Relaxed structures from a DFT study of a free-standing 0.79 nm diameter [010] nanowire of Ru2Si (Pnma); 15 atoms per repeat

They can include metastable forms, forms that only their symmetry keeps from distorting, and reference structures, such as a clean host or a free molecule. Many lattices were held, and may come from another functional.

A wire (10 Ru and 5 Si atoms), relaxed in PBEsol:
15
Lattice="4.0088 0 0 0 19.2 0 0 -9.6 16.6277" pbc="T F F"
Si 1.002 5.842 5.125
Ru 1.002 3.432 5.185
Ru 3.007 5.276 6.041
Si 3.007 2.874 6.273
Ru 1.002 1.8 7.383
Ru 1.002 6.86 7.36
Ru 1.002 4.274 7.611
Si 3.007 5.104 8.521
Ru 3.007 7.4 8.647
Ru 3.007 2.691 8.687
Ru 1.002 5.826 9.759
Si 1.002 3.306 9.969
Ru 3.007 4.477 10.949
Ru 3.007 6.977 11.14
Si 1.002 5.861 12.058

A wire (10 Ru and 5 Si atoms), relaxed in r2SCAN:
15
Lattice="4.0088 0 0 0 19.2 0 0 -9.6 16.6277" pbc="T F F"
Si 1.002 5.835 5.121
Ru 1.002 3.407 5.153
Ru 3.007 5.278 6.013
Si 3.007 2.886 6.28
Ru 1.002 1.774 7.35
Ru 1.002 6.867 7.365
Ru 1.002 4.259 7.601
Si 3.007 5.104 8.515
Ru 3.007 2.689 8.699
Ru 3.007 7.414 8.666
Ru 1.002 5.821 9.756
Si 1.002 3.316 9.972
Ru 3.007 4.48 10.98
Ru 3.007 6.993 11.177
Si 1.002 5.877 12.062

A wire (10 Ru and 5 Si atoms, net moment 4.9 μB), relaxed in r2SCAN:
15
Lattice="4.0088 0 0 0 19.2 0 0 -9.6 16.6277" pbc="T F F"
Si 1.002 5.797 5.116
Ru 1.002 3.346 5.187
Ru 3.007 5.256 6.009
Si 3.007 2.879 6.27
Ru 1.002 6.899 7.317
Ru 1.002 1.76 7.406
Ru 1.002 4.311 7.632
Si 3.007 5.163 8.521
Ru 3.007 7.462 8.647
Ru 3.007 2.696 8.687
Ru 1.002 5.963 9.749
Si 1.002 3.344 9.938
Ru 3.007 4.445 10.929
Ru 3.007 6.944 11.231
Si 1.002 5.735 12.068
